Q: What does PBEsol give for selenium substituting for nitrogen (Se_N) in Zr2CN (R-3m) (substituted fraction x = 1/7)?
A: The density of states within about 0.4 eV of the Fermi energy is 0.268 states/eV per atom.

Task: estimate the WC result for the neutral antimony vacancy (V_Sb) (site 1 of 5) in ordered In0.4Ga0.6Sb (Cm) (simulation box of 30 atoms).
Answer: density of states within about 0.4 eV of the Fermi energy 0.183 states/eV per atom

Task: estimate the r2SCAN result for carbon substituting for nitrogen (C_N) (next to 4 In and 2 Y) in In3YN4 (Pm-3m) (substituted fraction x = 1/16) (remark: doubtful).
Answer: density of states within about 0.4 eV of the Fermi energy 0.155 states/eV per atom

Q: What does r2SCAN+D3(BJ) give for TaMoSe4 (P-6m2)?
A: The density of states within about 0.4 eV of the Fermi energy is 0.340 states/eV per atom.

Task: estimate the PBEsol result for silicon substituting for aluminum (Si_Al) in Al2Mg (I41/amd) (biaxial ε∥ = +1.5% on (001), doping level 1/16).
Answer: density of states within about 0.4 eV of the Fermi energy 0.400 states/eV per atom

Task: estimate the PBEsol result for Ge.
Answer: density of states within about 0.4 eV of the Fermi energy 0.042 states/eV per atom

Task: estimate the r2SCAN result for Ga2InScSe6 (P-3m1).
Answer: density of states within about 0.4 eV of the Fermi energy 0.328 states/eV per atom

Task: estimate the rSCAN result for a neutral Si-on-W antisite (site 1 of 2) in WSiC2 (P3m1) (32-atom cell).
Answer: density of states within about 0.4 eV of the Fermi energy 0.286 states/eV per atom

Task: estimate the r2SCAN result for Co substituting for Si (site 1 of 3) in Ni4GeSi3 (Pm) (1 in 12).
Answer: density of states within about 0.4 eV of the Fermi energy 0.291 states/eV per atom, spin polarization P close to the Fermi level -6.48 %, total magnetic moment per cell 2.152 μB and maximum site-projected spin moment 1.931 μB

Task: estimate the SCAN result for W2NbTaAs8 (Cm).
Answer: density of states within about 0.4 eV of the Fermi energy 0.320 states/eV per atom

Task: estimate the r2SCAN result for ordered Mg0.5Zn0.5Ag3 (P4/mmm).
Answer: density of states within about 0.4 eV of the Fermi energy 0.275 states/eV per atom

Q: What does LDA give for a neutral Mo vacancy in TiMoSe4 (P-6m2) (24-atom cell)?
A: The density of states within about 0.4 eV of the Fermi energy is 0.591 states/eV per atom.